Computed values

tetragonal Hf2PdH2(101) surface (#139), thickness t = 9.2 Å
functional: HSE06
density of states within about 0.2 eV of the Fermi level: 0.413 states/eV per atom

MgYAu4Zn2 (R-3m), (11-20) surface, 11.2 Å film
functional: HSE06
remark: doubtful
density of states within about 0.2 eV of the Fermi level: 0.417 states/eV per atom

YScSb2, (001) film, about 8 Å thick ({110} on the underlying cubic axes), with As for the outermost Sb
functional: HSEsol
ionization potential: 3.93 eV

cubic Ta6FeIr (#200)
functional: r2SCAN+rVV10
volume: 16.4 Å³/atom

hexagonal Rb2NaAs(11-20) surface (#194), thickness t = 10.8 Å
functional: HSE06
surface energy: 0.27 J/m2

trigonal SrIrGaO6 (#149), lead incorporated on the gallium sublattice (Pb_Ga), substitution level 1/6
functional: r2SCAN+SOC
remark: doubtful: it includes the strain energy of another functional's geometry
substitution energy: 2.54 eV

tetragonal TaPd (#129), zirconium incorporated on the tantalum sublattice (Zr_Ta), substitution level 1/16
functional: MS1
remark: doubtful: it includes the strain energy of another functional's geometry
substitution energy: -0.56 eV

monoclinic Hf2Sn2S5Se3 (#6), chlorine incorporated on the sulfur sublattice (Cl_S) (site 2 of 5), substitution level 1/10
functional: LDA
theoretical widest gap near the Fermi level: 0.557 eV
theoretical gap between filled and empty levels: 0.000 eV